## tetragonal Cu4Rh3(110) surface [I4/mmm], 5.7-Å-thick slab
r2SCAN results
mean nearest-neighbour (NN) spacing: 2.491 Å
geometric slab thickness excluding atomic radii: 3.763 Å
smallest interatomic separation: 2.427 Å

## monoclinic LaK3F6(010) surface [C2/m], 13.3-Å-thick slab
HSE06 results
mean nearest-neighbour (NN) spacing: 2.399 Å
geometric slab thickness excluding atomic radii: 12.45 Å
smallest interatomic separation: 2.231 Å

## Zr6CuAs2 [P-62m], (10-10) surface, 19.2 Å film
r2SCAN results
mean nearest-neighbour (NN) spacing: 2.740 Å
geometric slab thickness excluding atomic radii: 17.61 Å
smallest interatomic separation: 2.593 Å

## Ba2PtSi [Amm2], (010) surface, 7.5 Å film
r2SCAN results
mean nearest-neighbour (NN) spacing: 2.754 Å
geometric slab thickness excluding atomic radii: 5.364 Å
smallest interatomic separation: 2.341 Å